Simulation summary

Ca₂AgGa₃Al₄ in P4̄m2
functional: HSE
density of electronic states g(E) within roughly 0.4 eV on either side of the Fermi level: 0.225 states/eV per atom

CaPtAl₂ in R3m, sodium at the calcium position, 1 in 8
functional: HSE
remark: doubtful
density of electronic states g(E) within roughly 0.4 eV on either side of the Fermi level: 0.312 states/eV per atom

MoRh₃Al₂ in P4/mmm
functional: HSE12s
density of electronic states g(E) within roughly 0.4 eV on either side of the Fermi level: 0.256 states/eV per atom

Nb3Co in Pm-3n, neutral Nb-on-Co antisite, 32-atom cell
functional: r²SCAN+SOC
density of electronic states g(E) within roughly 0.4 eV on either side of the Fermi level: 0.917 states/eV per atom

Nb2W3Mo2 in R-3m
functional: DFT-LDA
density of electronic states g(E) within roughly 0.4 eV on either side of the Fermi level: 0.473 states/eV per atom

NiCu₂Al₂ in R3m, indium at the aluminum position (next to 6 Al and 6 Cu), 1 in 14
functional: HSE
density of electronic states g(E) within roughly 0.4 eV on either side of the Fermi level: 0.323 states/eV per atom

La₈SnBi₄Te₃ in R3̄m
functional: vdW-DF3-opt1
density of electronic states g(E) within roughly 0.4 eV on either side of the Fermi level: 0.397 states/eV per atom

TiCoPtGa in R3m
functional: GGA-PBEsol
density of electronic states g(E) within roughly 0.4 eV on either side of the Fermi level: 0.518 states/eV per atom
largest single-site spin moment (m_max): 1.263 μB